* Ir (space group Fm-3m, no. 225), freestanding 0.77 nm thick membrane with (100) surface orientation, made, thickness: 4 atomic layers, adsorbate: O (ordered, top side only), coverage: 6.7 atoms/nm²: r2SCAN height of O above the film's highest atom 1.29 Å, shortest distance from adsorbed O to Ir 1.92 Å
* amorphous InGaZnO4 with a surface OH density of 6.9 nm⁻², surface Ga atom (bonded to 4 O, and to Cl of the adsorbate; 2.0 Å below the adsorbate-free surface's top heavy atom) beside reacted TaCl5 (split into Cl4Ta (on In and O) and Cl (on Ga)), surface coverage 0.86 nm⁻²: r2SCAN ΔSCF on r2SCAN+rVV10 geometries (remark: its lab check passed, but had no case like this; one small patch, and a learned potential made the glass; the surface is metastable, as it has a lower form; other products may be lower) core-level Ga 2p3/2 binding-energy shift (relative to the substrate's own line) 0.23 eV, initial-state part of the Ga 2p3/2 shift (relative to the substrate's own line) 0.00 eV, final-state (screening) part of the Ga 2p3/2 shift (relative to the substrate's own line) 0.23 eV
* NH3/ScSi(010) adlayer (Sc/Si-terminated substrate, cell axes c < a < b), periodic surface cell of 1.16 square nanometres: rev-vdW-DF2 (remark: not checked against measurements) mean adsorption energy per adsorbate (negative if bound) (0.9 per nm²) -1.03 eV, mean adsorption energy per adsorbate (negative if bound) (3.4 per nm²) -0.99 eV
* gallium zinc oxide (amorphous, 1 Ga per 1 Zn), Ga atom (bonded to 4 O at 1.82 to 1.89 Å) (the highest in coupling of 3 such), defect-free, melt-quenched sample 1: LAK on r2SCAN geometries (remark: such values missed their lab check; a learned potential made the glass) quadrupole coupling C_Q of ⁷¹Ga 12.3 MHz